Calculated properties

* monoclinic PtSn₂S₆ [C2/m, no. 12]: HSE12 calculated direct gap E_g,dir 2.780 eV
* ThCs₂I₆, (111)-cut slab, thickness ≈ 14 Å, indices referred to the ordered cell, Cl substituted for the outermost I: HSE12 calculated band gap E_g 4.81 eV
* RbBeCl3 [C2/m], Ba substituting for Rb, 1 in 6: HSE06 energy of substitution 1.46 eV
* W3Mo2S10 [Cm]: HSE06+D3(BJ) calculated band gap E_g 1.47 eV
* trigonal MoTiSiC₃ [P3m1, no. 156], C-site B (site 1 of 6), 1/18 substitution: r2SCAN density of states N(E) averaged over approximately E_F ± 0.4 eV 0.256 states/eV per atom
* hexagonal CaHSBr [P6₃mc, no. 186], Br-site Se, 1/18 substitution: LDA net spin magnetic moment per cell 1 μ_B, largest local spin magnetic moment μ_spin 0.829 μ_B
* tetragonal Zr₂SiGeO₈ [I-4m2, no. 119]: SevenNet-0 (machine-learned potential) elastic stiffness constant C44 72.36 GPa, Poisson's ratio (Voigt–Reuss–Hill average) 0.315, longitudinal sound velocity v_l (polycrystalline) 7.895 km/s, aggregate shear-wave velocity V_S 4.101 km/s, Debye temperature from elastic constants 600.5 K
* orthorhombic TlV₃Nb₂ [Amm2, no. 38]: HSE06 density of states N(E) averaged over approximately E_F ± 0.4 eV 0.538 states/eV per atom, energy of mixing ΔE_mix (reference states: V₅Tl and Nb₅Tl, both in space group Cmmm) 43.48 meV/atom